DFT results

NiHfS2 (P63mc) (temperature: 600, doping: 21) was studied in a constant relaxation time in r2SCAN with spin-orbit coupling, where its Seebeck coefficient with 10²¹ electrons per cm³ at 600 K from the bands alone equals -170 μV/K and its Seebeck coefficient with 10²¹ holes per cm³ at 600 K from the bands alone equals 36 μV/K.

double perovskite WMgBa2O6 (#225) (temperature: 600, bands: hse06, doping: 21) was studied in Boltzmann transport at a constant relaxation time (r2SCAN's bands fitted to HSE06's, with spin-orbit coupling), where its Seebeck coefficient with 10²¹ electrons per cm³ at 600 K from the bands alone equals -151 μV/K, its conductivity mass with 10²¹ electrons per cm³ at 600 K equals 1.50 mₑ, its complexity factor with 10²¹ electrons per cm³ at 600 K equals 3.0, its peak power factor with electrons at 600 K for 10 fs equals 43.2 μW/(cm K²), its peak power factor with electrons at 600 K for 10 fs along the best axis equals 43.2 μW/(cm K²) and its ratio of the best axis's peak power factor with electrons at 600 K to the worst axis's at that doping equals 1.0.

NbCsBr6 (#216) (temperature: 600, doping: 21) was studied in a constant relaxation time in r2SCAN with spin-orbit coupling, where its Seebeck coefficient with 10²¹ electrons per cm³ at 600 K from the bands alone equals -168 μV/K and its Seebeck coefficient with 10²¹ holes per cm³ at 600 K from the bands alone equals 164 μV/K.

vacancy-ordered double perovskite PdK2Cl6 (temperature: 600, doping: 21) was studied in a constant relaxation time in r2SCAN with spin-orbit coupling, where its Seebeck coefficient with 10²¹ electrons per cm³ at 600 K from the bands alone equals -76 μV/K and its Seebeck coefficient with 10²¹ holes per cm³ at 600 K from the bands alone equals 188 μV/K.